Simulation summary

monteponite (CdO), neutral Cd vacancy (VCd), 32-atom supercell / r²SCAN+D4 (remark: doubtful: the average over energy may be far from the value at the Fermi level itself, and can even change the other way) / density of states within about 0.4 eV of the Fermi energy: 0.327 states/eV per atom
Ag$_{2}$Cu$_{3}$Se$_{4}$ (P$\bar{4}$3m), Ca-for-Ag substitution (CaAg) (site 1 of 2), 1 in every 8 substituted / PBEsol / density of states within about 0.4 eV of the Fermi energy: 0.638 states/eV per atom
Co4HfZrGe4 (Cmmm) / PBE / density of states within about 0.4 eV of the Fermi energy: 0.759 states/eV per atom
hcp Cd (P63/mmc), Mg substituting for Cd, under +2% of biaxial strain in the (0001) plane, 1 in 36 / PBE (remark: doubtful) / density of states within about 0.4 eV of the Fermi energy: 0.338 states/eV per atom